Computed values

When the (111) facet of L12 Ni$_{3}$Pd (film thickness 6.3 Å) is calculated with r2SCAN, the net magnetization is 0.80 μB per atom.

We ran PBE on the (110) facet of zinc-blende SnGe (H-capped slab of thickness 6.6 Å) and found that its ionization potential is 4.67 eV.

We ran r2SCAN on a neutral P vacancy (next to 4 Al) in BAl3P2As2 [P3m1] (32-atom cell) (remark: doubtful: the moment doesn't fit the electron count, so bands are partly filled on this k-mesh) and found that its net spin magnetisation per cell is 0.890 μB and its max. atomic spin moment m$_{s}$ is 0.059 μB.

We ran PBE on orthorhombic HfZrS$_{2}$O$_{2}$ [Cmmm, #65] and found that its average distance d$_{avg}$ from S to the 3 nearest atoms is 2.532 Å.

We ran PBEsol on a neutral Cd-on-Te antisite (site 1 of 6) in triclinic PbCdTe$_{2}$ [P1, #1] (24-atom cell, chemical potentials of the pure elements) and found that its formation energy is 1.50 eV.

We ran r2SCAN on a neutral W vacancy (site 2 of 2) in orthorhombic W$_{2}$MoN$_{3}$ [Amm2, #38] (supercell of 30 atoms) and found that its mean outward displacement of first-shell atoms from the defect site is 0.069 Å and its displacement d$_{max}$ of the most displaced host atom is 0.108 Å.

When the (11$\bar{2}$0) facet of trigonal TaWC [P3m1, #156] (film thickness 4.6 Å) is calculated with PBEsol, the surface formation energy is 3.72 J m-2.

We ran PBEsol on the (100) facet of tetragonal LaRhGe$_{3}$ [I4mm, #107] (film thickness 8.8 Å) and found that its vacuum work function is 4.13 eV.

When a two-dimensional (2D) nanosheet of monoclinic Ge$_{2}$BiSb$_{3}$Te$_{8}$ [Pm, #6] (number of layers: 1) is calculated with LDA (remark: doubtful), the conduction band minimum below the vacuum level is 4.49 eV.

When a substitutional Ge impurity at the P site in tetragonal GaPO$_{4}$ (gallium phosphate) [I$\bar{4}$, #82] (1/5 substitution) is calculated with PBE, the net spin magnetisation per cell is 1.001 μB and the max. atomic spin moment m$_{s}$ is 0.173 μB.

When a neutral Li vacancy in rhombohedral LiCu$_{3}$O$_{2}$ [R$\bar{3}$m, #166] (24-atom cell, chemical potentials of the pure elements) is calculated with MACE-MPA-0+D3(BJ) (machine-learned potential), the formation energy is 2.52 eV.

We ran r2SCAN on the (11$\bar{2}$0) facet of rhombohedral InGaSe$_{3}$ [R3c, #161] (film thickness 3.4 Å) (remark: doubtful: it includes the strain energy of another functional's geometry) and found that its surface formation energy is 0.42 J m-2.